{"formula": "LaMnFeSi2", "sg": "I-4m2", "xc": "r2SCAN", "net magnetic moment [μB per atom]": 0.00}
{"formula": "Ag3CdF7", "sg": "Cm, monoclinic", "xc": "r2SCAN", "net magnetic moment [μB per atom]": 0.18}
{"formula": "AgFeBr4", "sg": "P-42c, tetragonal", "xc": "r2SCAN+U+rVV10", "net magnetic moment [μB per atom]": 0.00}
{"formula": "TaWNi14", "sg": "P4/mmm", "xc": "r2SCAN", "net magnetic moment [μB per atom]": 0.24}
{"formula": "MnCuAu2", "sg": "Fm-3m, cubic", "xc": "r2SCAN", "net magnetic moment [μB per atom]": 0.00}
{"formula": "Ca2LuRuO6", "sg": "P21/c", "xc": "r2SCAN", "net magnetic moment [μB per atom]": 0.00}
{"formula": "Y6NpO12", "sg": "R-3, rhombohedral", "xc": "r2SCAN", "net magnetic moment [μB per atom]": 0.05}
{"formula": "Fe3CoNi6", "sg": "P21/m, monoclinic", "xc": "r2SCAN", "net magnetic moment [μB per atom]": 1.49}
{"formula": "Y3Fe2Ni7", "sg": "R-3m, rhombohedral", "xc": "r2SCAN", "net magnetic moment [μB per atom]": 0.00}
{"formula": "NbPd5P", "sg": "P4/mmm, tetragonal", "xc": "r2SCAN", "net magnetic moment [μB per atom]": 0.04}
{"formula": "Co2NiRh", "sg": "Pmma", "xc": "r2SCAN", "net magnetic moment [μB per atom]": 1.40}
{"formula": "PbAm3I8", "sg": "P3m1, trigonal", "xc": "r2SCAN+rVV10", "net magnetic moment [μB per atom]": 1.75}
{"formula": "La2ZnFeO6", "sg": "R-3", "xc": "r2SCAN+U", "net magnetic moment [μB per atom]": 0.40}
{"formula": "RhCu", "sg": "R-3m", "xc": "r2SCAN", "net magnetic moment [μB per atom]": 0.19}
{"formula": "VCrGe", "sg": "Pnma, orthorhombic", "xc": "r2SCAN", "net magnetic moment [μB per atom]": 0.34}
{"formula": "Nb2MoCo", "sg": "P4/mmm, tetragonal", "xc": "r2SCAN", "net magnetic moment [μB per atom]": 0.34}
{"formula": "SrNi2Rh", "sg": "Pmmn, orthorhombic", "xc": "r2SCAN", "net magnetic moment [μB per atom]": 0.00}
{"formula": "ScTiAg4", "sg": "P4/mmm", "xc": "r2SCAN", "net magnetic moment [μB per atom]": 0.00}
{"formula": "YNb2Fe2", "sg": "I4/mmm, tetragonal", "xc": "r2SCAN", "net magnetic moment [μB per atom]": 0.00}
{"formula": "BaSc(PO4)2", "sg": "P-3m1", "xc": "r2SCAN", "net magnetic moment [μB per atom]": 0.08}
{"formula": "Fe2Pt9Ga", "sg": "P4/mmm, tetragonal", "xc": "r2SCAN", "net magnetic moment [μB per atom]": 0.00}
{"formula": "Rb3IrF7", "sg": "Cm, monoclinic", "xc": "r2SCAN", "net magnetic moment [μB per atom]": 0.09}
{"formula": "Pa2Pu3ZrN6", "sg": "C2/m, monoclinic", "xc": "r2SCAN", "net magnetic moment [μB per atom]": 1.31}
{"formula": "Sr2La6Cu7FeO20", "sg": "Pm, monoclinic", "xc": "r2SCAN+U", "net magnetic moment [μB per atom]": 0.00}
{"formula": "K2Co3S4", "sg": "Fddd, orthorhombic", "xc": "r2SCAN", "net magnetic moment [μB per atom]": 0.00}
{"formula": "Cs2MnF5", "sg": "P4/mmm, tetragonal", "xc": "r2SCAN+U", "net magnetic moment [μB per atom]": 0.00}
{"formula": "Co3Ta2S8", "sg": "Pbam", "xc": "r2SCAN", "net magnetic moment [μB per atom]": 0.23}
{"formula": "U2PtC2", "sg": "I4/mmm, tetragonal", "xc": "r2SCAN", "net magnetic moment [μB per atom]": 0.65}
{"formula": "Cu2MgV2O8", "sg": "P21/c, monoclinic", "xc": "r2SCAN+U", "net magnetic moment [μB per atom]": 0.00}
{"formula": "Ba3CaU2O9", "sg": "P-3m1, trigonal", "xc": "r2SCAN+U", "net magnetic moment [μB per atom]": 0.00}
{"formula": "Rb3MnF7", "sg": "P4/mbm, tetragonal", "xc": "r2SCAN+U", "net magnetic moment [μB per atom]": 0.27}
{"formula": "VRuIr", "sg": "Cmcm", "xc": "r2SCAN", "net magnetic moment [μB per atom]": 0.00}